First-principles data

monoclinic HfO2, defect pair of a La substitutional on Hf and a Si substitutional on Hf, charge -1, atom: O with 3 Hf at 2.02 to 2.14 Å, 3.2 Å from the defect by PBEsol ΔSCF on r²SCAN geometries (remark: such values missed their lab check) -> core-level O 1s binding-energy shift (relative to the same site in the perfect crystal) -1.14 eV, core-level O 1s binding-energy shift (relative to the mean over O's sites in the perfect crystal) -0.90 eV
α-cristobalite SiO2(101) surface with 4.9 single silanol groups/nm², reaction O-H* + BCl3 + H2O → O-BCl2* + HCl + H2O (first ligand exchange), periodic cell with a 1.63 nm² cross section by HSE06-D3(BJ)//r²SCAN+rVV10 (remark: not checked against measurements) -> co-adsorption energy of both molecules before reaction (negative if bound) -1.58 eV, reaction energy (from the separated reactants to the separated products) -0.68 eV, reaction energy (from the separated reactants to the separated products, at the best site found) -0.71 eV, reaction energy (from the separated reactants to the adsorbed products, before desorption) -1.42 eV, desorption energy of both gaseous products 0.74 eV